Calculated properties

formula	space group	case	theory	remark	result
C31H27NO	P1	under biaxial strain of +1.2% in the (100) plane	rVV10	-	longest N bond length in the first coordination shell 1.479 Å; strain perpendicular to the (100) plane -1.810 %
nitrogen	Cmcm	at 4.5 GPa	HSE06+D3	-	longest N bond length in the first coordination shell 1.101 Å; relative volume change -31.38 %
BaMn2NP	Cmcm	at 7.5 GPa	GGA-PBEsol	not the ground state	longest N bond length in the first coordination shell 1.789 Å; relative volume change -5.271 %
CrWN2	Cm	-0.75% biaxial strain in the (001) plane	GGA-PBEsol	-	longest N bond length in the first coordination shell 2.123 Å; strain perpendicular to the (001) plane 0.485 %
thiourea (CH4N2S)	Pnma	at 1.5 GPa	r2SCAN+D3(BJ)	-	longest N bond length in the first coordination shell 1.019 Å; relative volume change -8.899 %
C4H5N3O5	P-1	under biaxial strain of -1.2% in the (001) plane	r2SCAN+D3(BJ)	-	longest N bond length in the first coordination shell 1.353 Å
C4HN5	P21/c	under biaxial strain of +0.8% in the (010) plane	r2SCAN+D3(BJ)	-	longest N bond length in the first coordination shell 1.339 Å
Si4H8N2S2	C2/c	under biaxial strain of -2% in the (100) plane	r2SCAN+rVV10	-	longest N bond length in the first coordination shell 1.468 Å; strain perpendicular to the (100) plane 1.457 %
Hf2TiCrN4	Pmm2	-1.6% biaxial strain in the (100) plane	GGA-PBEsol	-	longest N bond length in the first coordination shell 2.243 Å; strain perpendicular to the (100) plane 0.999 %
C16H4Cl4N4	P-1	-	r2SCAN+D3(BJ)	-	longest N bond length in the first coordination shell 1.383 Å
ScTi5N6	C2/m	at 2 GPa	r²SCAN	-	longest N bond length in the first coordination shell 2.173 Å; relative volume change -0.708 %
C10H6N2O4	P-1	at 1.5 GPa	r2SCAN+D3(BJ)	-	longest N bond length in the first coordination shell 1.230 Å; relative volume change -9.120 %
C48H26N20	P-1	-	rVV10	-	longest N bond length in the first coordination shell 1.388 Å
C4H4TlI3N2	P-1	at 2 GPa	r2SCAN+D3(BJ)	-	longest N bond length in the first coordination shell 1.330 Å; relative volume change -14.21 %
CClN	Pmmn	at 1.5 GPa	HSE06+D3	-	longest N bond length in the first coordination shell 1.156 Å; relative volume change -14.30 %